Calculated properties

According to LDA, tetragonal Y-Ag-Au-In compound YAgAuIn (I-4m2) (remark: doubtful: it includes the strain energy of another functional's geometry) has an enthalpy of mixing ΔH_mix from the Fm-3m end members YAg2In and YAu2In of -12.63 meV atom⁻¹.